{"compound": "orthorhombic LiAl(CN2)2", "space_group": "Pnnm, orthorhombic", "method": "PBEsol", "mass density [g/cc]": 2.41}
{"compound": "tetragonal CdF2", "space_group": "P42/mnm, tetragonal", "method": "r2SCAN", "mass density [g/cc]": 5.46, "energy of cohesion [eV/atom]": 3.39, "experimental value": "CdF2 (Fm-3m): density 6.33 g/cm³ (298 K), cohesive energy 229.8 kcal/mol"}
{"compound": "monoclinic Sr2LaCl7", "space_group": "P21/m, monoclinic", "method": "r²SCAN+rVV10", "mass density [g/cc]": 2.97, "energy above the lowest-energy combination of other phases [meV per atom]": 83, "energy of cohesion [eV/atom]": 4.55}
{"compound": "Hf3CO4", "space_group": "R-3m", "method": "r2SCAN", "mass density [g/cc]": 11.19, "energy above the lowest-energy combination of other phases [meV per atom]": 150, "energy of cohesion [eV/atom]": 7.73}
{"compound": "orthorhombic NaB3O5", "space_group": "Pccn, orthorhombic", "system": "spin-restricted", "method": "r²SCAN+rVV10", "mass density [g/cc]": 2.63, "energy of cohesion [eV/atom]": 6.36, "experimental value": "(Na2O)0.25(B2O3)0.75 (alloy, amorphous): density 2.266 g/cm³ (annealed glass, batch composition, Archimedes in kerosene)"}
{"compound": "TlCdF3", "space_group": "I4/mcm", "method": "r²SCAN+rVV10", "mass density [g/cc]": 7.49, "energy above the lowest-energy combination of other phases [meV per atom]": -3, "energy of cohesion [eV/atom]": 3.54, "experimental value": "TlCdF3 (perovskite (cubic), Pm-3m): density 7.309 g/cm³ (298 K, X-ray)"}
{"compound": "tetragonal KRhIrSb2", "space_group": "P4/nmm, tetragonal", "method": "r2SCAN", "mass density [g/cc]": 7.58, "energy above the lowest-energy combination of other phases [meV per atom]": 2, "energy of cohesion [eV/atom]": 4.16, "DOS(EF) [per eV per atom]": 0.32}
{"compound": "tetragonal Li3UO4", "space_group": "I4/mmm, tetragonal", "method": "r2SCAN", "mass density [g/cc]": 6.42, "energy above the lowest-energy combination of other phases [meV per atom]": -41, "energy of cohesion [eV/atom]": 5.51}
{"compound": "LaCeOs4", "space_group": "R-3m", "method": "r2SCAN", "mass density [g/cc]": 15.40, "energy of cohesion [eV/atom]": 6.86, "DOS(EF) [per eV per atom]": 0.74}
{"compound": "cubic Cs2HgMnCl6", "space_group": "Fm-3m, cubic", "method": "r2SCAN", "mass density [g/cc]": 4.31, "energy above the lowest-energy combination of other phases [meV per atom]": 12, "energy of cohesion [eV/atom]": 2.97}
{"compound": "monoclinic Cs2SiTe3", "space_group": "C2/m, monoclinic", "method": "r²SCAN+rVV10", "mass density [g/cc]": 4.30, "energy above the lowest-energy combination of other phases [meV per atom]": -5, "energy of cohesion [eV/atom]": 3.16}
{"compound": "monoclinic Mn2ON", "space_group": "Cm, monoclinic", "method": "r²SCAN+rVV10", "mass density [g/cc]": 5.01, "energy of cohesion [eV/atom]": 4.81, "DOS(EF) [per eV per atom]": 0.372}
{"compound": "hexagonal FeAl3", "space_group": "P63/mmc, hexagonal", "method": "r2SCAN", "mass density [g/cc]": 4.04, "energy above the lowest-energy combination of other phases [meV per atom]": 27, "energy of cohesion [eV/atom]": 4.06, "DOS(EF) [per eV per atom]": 0.34, "experimental value": "FeAl3 (C2/m): density 3.896 g/cm³"}
{"compound": "tetragonal Li2TiGeO5", "space_group": "P4/nmm, tetragonal", "method": "r2SCAN", "mass density [g/cc]": 3.69, "energy of cohesion [eV/atom]": 5.41}
{"compound": "orthorhombic Cs2LiFeF6", "space_group": "Pnnm, orthorhombic", "method": "r²SCAN+U", "mass density [g/cc]": 4.25, "energy above the lowest-energy combination of other phases [meV per atom]": 7}
{"compound": "tetragonal Fe3CuBe2Si2", "space_group": "P-4m2, tetragonal", "system": "spin-restricted", "method": "r2SCAN", "mass density [g/cc]": 6.49, "energy of cohesion [eV/atom]": 4.50, "DOS(EF) [per eV per atom]": 0.411}